BEEF-vdW gives Sc4Os3Ru3Co2 in #166 ((2+2) SL) a near-Fermi-level density of states (DOS, window half-width ≈ 0.4 eV) of 0.983 states/eV per atom, a spin polarisation of the electronic states near the Fermi level of -20.75 % and a largest single-site spin moment (m_max) of 0.881 μ_B. WC predicts that MnCu4ZnGa2 in #123 has a near-Fermi-level density of states (DOS, window half-width ≈ 0.4 eV) of 0.369 states/eV per atom, a spin polarisation of the electronic states near the Fermi level of -11.14 % and a largest single-site spin moment (m_max) of 3.126 μ_B. GGA-PBEsol gives UCo4Sn in F-43m a near-Fermi-level density of states (DOS, window half-width ≈ 0.4 eV) of 1.380 states/eV per atom. r²SCAN+SOC gives BaSrEuBi2 in #10 ((1+1) SL) a near-Fermi-level density of states (DOS, window half-width ≈ 0.4 eV) of 1.029 states/eV per atom, a largest single-site spin moment (m_max) of 6.571 μ_B and a magnitude of the largest atomic orbital magnetic moment of 0.171 μ_B. r²SCAN gives CoCu2Al2 in #44 a cell volume per atom of 12.3 Å³ per atom. r²SCAN+D3(BJ) gives ZrTiSSe3 in Cm a calculated density of 4.875 g/cc, an average distance from each atom to its closest neighbor of 2.526 angstrom, a unit-cell edge length a of 13.62 angstrom, a unit-cell edge length b of 3.635 angstrom, a unit-cell edge length c of 6.301 angstrom and a conventional-cell β of 116.9 deg. GLLB-SC predicts that BaSnN2 in I-42d has a theoretical bandgap of 3.04 eV. rVV10 gives MgZrCo2Ni2 in P-4m2 (2 + 2 superlattice) a magnetic moment per atom of 0.27 μB per atom. HLE17 gives Cu2CdGeS4 in I-42m a conduction-band effective mass of 0.22 mₑ. PBEsol+DMFT gives MnCu4ZnInGa in #99 ((2+2) SL) a theoretical bandgap of 0.00 eV. r²SCAN gives Cu3Ni3C2 in #148 ((2+2) SL) (remark: doubtful: the average over energy may be far from the value at the Fermi level itself, and can even change the other way) a near-Fermi-level density of states (DOS, window half-width ≈ 0.4 eV) of 0.407 states/eV per atom. r²SCAN predicts that Ba2Mg4Au2ZnCd in P4mm (1 + 1 superlattice) has a formation energy of -0.41 eV per atom. GGA-PBEsol predicts that Ba2CuZn4Ge3 in #115 has a cell volume per atom of 20.5 Å³ per atom. GGA-PBEsol gives Y5C in #166 a near-Fermi-level density of states (DOS, window half-width ≈ 0.4 eV) of 1.166 states/eV per atom. r²SCAN gives CaCuAuSn2 in #10 ((1+1) SL) a near-Fermi-level density of states (DOS, window half-width ≈ 0.4 eV) of 0.359 states/eV per atom. r²SCAN gives Ti2TaMoCu2 in P4mm (1 + 1 superlattice) a cell volume per atom of 15.0 Å³ per atom. DFT-LDA predicts that WNbS4 in P-6m2 (remark: doubtful: it includes the strain energy of another functional's geometry) has a formation energy of -1.11 eV per atom. vdW-DF2 predicts that ordered SnZnTe0.5S0.5Se in #156 ((2+2) SL) has a near-Fermi-level density of states (DOS, window half-width ≈ 0.4 eV) of 0.108 states/eV per atom. SCAN+rVV10 predicts that SrMgCu2 in #123 (remark: doubtful: it includes the strain energy of another functional's geometry) has a formation energy of 0.02 eV per atom. r²SCAN+D3(BJ) gives a sheet of Sb2S2Te (two layers, turned 180°, S over S) a bilayer E_bind per unit area of 0.170 J/m2. rSCAN gives GaBiSe in #12 a theoretical bandgap of 0.51 eV. N12 predicts that wurtzite-derived Zn2PN3 has a reciprocal of the direction-averaged inverse hole effective mass of 0.901 mₑ. GGA-PBEsol predicts that Hg5ZnSeSTe4 in #156 ((1+1) SL) has a formation energy of -0.19 eV per atom. MGGAC gives B4SbAsP2 in #6 ((2+2) SL) a conduction-band effective mass of 0.31 mₑ.